DFT results

Compound  Space group  Case  Theory  Result
Ca1 Hg1 O1 S1  P6$_{3}$mc, No. 186  +1.6% (0001) biaxial strain  SevenNet-0 (machine-learned potential)  volume 20.9 A^3/atom
S1 Se3 Ta1 W1  P3m1, No. 156  +1.5% (0001) biaxial strain  PBE+D3(BJ)  lattice parameter a 3.374 angstrom; c 12.46 angstrom; crystallographic density D$_{x}$ 8.565 g/cm³; mean NN distance 2.532 angstrom; shortest Se–neighbor distance in the first coordination shell 2.553 angstrom; d$_{max}$ from Se to its first coordination shell 2.599 angstrom
beta-LiAl  Fd-3m  -1.5% biaxial strain in the (001) plane  PBEsol  lowest zone-center optical phonon frequency (negative if imaginary) 271.1 cm-1
Ba2TiMoO6  Fm-3m  -  r2SCAN  formation energy from the elements -3.02 eV/atom
ZnSiO3  C2/m  +3% uniaxial strain along [010]  LDA  average electron effective mass 0.34 m₀
Al2 As3 Ga1  Imm2, No. 44  -  r2SCAN+rVV10  formation energy from the elements -0.55 eV/atom
C3 N1 Ti4  Pm$\bar{3}$m, No. 221  -  PBEsol  formation energy from the elements -1.21 eV/atom
Nb3CrN4  Imm2  -1.5% biaxial strain in the (010) plane  PBEsol  DOS(E$_{F}$) 0.363 states/eV per atom; strain energy 10.50 meV per atom; average in-plane normal stress (+ tensile, − compressive) -11.46 GPa
In1 N3 Sc1 Y1  I4mm, No. 107  +1% (100) biaxial strain  HSE03  theoretical band gap E$_{g}$ 1.49 eV
ordered ZnTe$_{0.75}$Se$_{0.25}$  P$\bar{4}$3m, No. 215  -  HSE06+D3(BJ)  theoretical minimum vertical band gap 2.189 eV
Pt8GeSi7  Cm  -  PBEsol  volume 15.1 A^3/atom
Ga1 In1 O3  R3c, No. 161  strained +5.4% in shear between [1$\bar{1}$00] and [11$\bar{2}$0]  PBEsol  strain energy 8.358 meV per atom; shearing stress (τ) 4.461 GPa
Hf1 Rh1 Si1  P$\bar{6}$2m, No. 189  -  r2SCAN  volume 15.6 A^3/atom
HfWSiPd  Pmmm  -  PET-OMAD-S (machine-learned potential)  volume 15.6 A^3/atom
Ni4 Ti1 W1  F$\bar{4}$3m, No. 216  -  PBE  volume 12.4 A^3/atom
Ag1 Au3 Sn4  R3, No. 146  -  PET-OMAD-S (machine-learned potential)  formation energy from the elements -0.12 eV/atom